* ScMnO3 (space group P21/c): r2SCAN+rVV10 (remark: not the ground state) maximum site-projected spin moment 3.414 μ_B [lab value: ScMnO3 (hexagonal, P63cm): ordered moment 4 μB (for Mn, 4.2 K, approximate)]
* YFe2O4 (space group C2/m): mBEEF maximum site-projected spin moment 3.810 μ_B
* CrIr$_2$Rh(100) surface (space group #139), 3.8 Å film: LDA (remark: doubtful) maximum site-projected spin moment 0.003 μ_B
* Sr2MgRhO6 (space group I4/m), (100) surface, 5.5 Å film: HSE06 (remark: not the ground state) maximum site-projected spin moment 1.018 μ_B
* FeAlO$_4$ (space group #109): r2SCAN+rVV10 (remark: not the ground state) maximum site-projected spin moment 2.214 μ_B
* Pu$_2$O$_2$S (space group #164): TASK maximum site-projected spin moment 5.071 μ_B
* K$_2$NiO$_2$, (110) surface slab, about 11 Å thick: HSE06 maximum site-projected spin moment 1.460 μ_B
* VOF2 (space group Pnn2): optPBE-vdW maximum site-projected spin moment 1.007 μ_B
* BeH2O2 (space group P212121), As substituting for O (site 2 of 2), 1 in 16: HSE06 (remark: doubtful: the result may have an error that comes from the set-up or the analysis) maximum site-projected spin moment 0.094 μ_B
* Hf$_2$VS$_4$Se$_2$ (space group #12): HSE06+D3(BJ) maximum site-projected spin moment 1.129 μ_B
* wolframite-type ScTaO4 (space group P2/c), Ir substituting for Ta, 25% Ir: PBEsol (remark: doubtful: two programs disagree under PBEsol) maximum site-projected spin moment 0.864 μ_B
* K$_2$AuCoO$_4$ (space group #38): HISS maximum site-projected spin moment 1.782 μ_B